Computed values

Calculations on cubic ordered Al0.25Ga0.75N (P-43m, cubic) with r²SCAN yield an arithmetic mean of the Voigt and Reuss shear moduli of 113.9 GPa, a Hill-averaged Young's modulus of 286.6 GPa, a highest Gamma-point phonon wavenumber of the calculated cell of 711.5 cm^-1, a mixing energy relative to GaN and AlN in the F-43m structure of 1.003 meV per atom, a VRH Poisson's ratio of 0.258 and a Vickers hardness (empirical model) of 17.20 GPa.
Calculations on tetragonal W5TiAl2 (P-4m2, tetragonal) with PET-OMAD-S (machine-learned potential) yield an arithmetic mean of the Voigt and Reuss shear moduli of 108.6 GPa, a Hill-averaged Young's modulus of 279.9 GPa, a second-order elastic constant C11 of 426.5 GPa, a second-order elastic constant C12 of 123.3 GPa, a second-order elastic constant C13 of 121.9 GPa and a second-order elastic constant C33 of 398.5 GPa.
Calculations on monoclinic ordered Sn0.25Si0.75O2 (P2/m, monoclinic) with r²SCAN yield an arithmetic mean of the Voigt and Reuss shear moduli of 174.6 GPa, a Hill-averaged Young's modulus of 434.5 GPa, a VRH Poisson's ratio of 0.244, a longitudinal sound speed in the polycrystalline material of 9.957 km s⁻¹ and a transverse sound velocity vt of the polycrystalline aggregate of 5.795 km s⁻¹.
Calculations on tetragonal CaHfIr (P4/nmm, tetragonal) with PET-OMat-S (machine-learned potential) yield an arithmetic mean of the Voigt and Reuss shear moduli of 21.54 GPa, a Hill-averaged Young's modulus of 58.43 GPa, a second-order elastic constant C11 of 112.8 GPa, a second-order elastic constant C12 of 71.48 GPa, a second-order elastic constant C13 of 50.13 GPa and a second-order elastic constant C33 of 71.62 GPa.